compound; space group; case; method; remark; result
tetragonal Au-Ag-In-Sn compound Au2AgIn2Sn; P-4m2; neutral In antisite on the Ag site (InAg), 24-atom host supercell; r²SCAN; -; "average outward breathing displacement of the defect's nearest neighbours 0.033 Å; largest host-atom relaxation distance 0.150 Å"
Sc3TeSe; P21/m; (010) surface, 3.9 Å film; r²SCAN; -; DOS within ~0.2 eV of E_F 0.957 states/eV per atom
Sc-Pt-In compound ScPt2In; -; film with its surfaces parallel to the (110) planes, roughly 7 Å in thickness, outermost In sites occupied by Al; LDA; doubtful; DOS within ~0.2 eV of E_F 0.383 states/eV per atom
tetragonal V-Pd compound VPd (001) surface; P4/nmm; 17.8-Å-thick slab; r²SCAN; -; work function φ 4.84 eV
triclinic lead tin sulfide Pb3SnS4; P-1; neutral S antisite on the Sn site (SSn), supercell size: 32 atoms, reference: pure elements; r2SCAN+SOC; doubtful: it includes the strain energy of another functional's geometry; defect formation energy 1.23 eV
tetragonal potassium indium bromide K3In2Br5; I4/mmm; -; OFR2; -; effective mass of electrons 0.38 m0
HfZrTaSi6; P2; W substituting for Ta, 1 in 4; GGA-PBEsol; -; substitution energy 0.53 eV
triclinic Sn3Ge3Se5Te; P1; neutral Sn vacancy (VSn) (next to 5 Se and 1 Te), 36-atom host supercell; r2SCAN+rVV10; -; "computed maximum bandgap in the neighbourhood of the Fermi energy 0.375 eV; computed energy separation between the highest filled and lowest empty states 0.000 eV"
monoclinic titanium tantalum nitride Ti5TaN6; C2/m; neutral Ti vacancy (VTi) (site 2 of 3), 36-atom host supercell; r²SCAN; -; "average outward breathing displacement of the defect's nearest neighbours 0.054 Å; largest host-atom relaxation distance 0.124 Å"
orthorhombic Sc-Ru-Al compound Sc2Ru3Al (100) surface; Cmmm; 10.8-Å-thick slab; r2SCAN+SOC; -; work function φ 4.30 eV
tetragonal ruthenium iridium oxide RuIrO4 (110) surface; I41md; 11.2-Å-thick slab; LDA; -; DOS within ~0.2 eV of E_F 0.663 states/eV per atom
YIr4Ge6; I-42m; (100) surface, 9.9 Å film; HISS; -; computed energy band gap 0.00 eV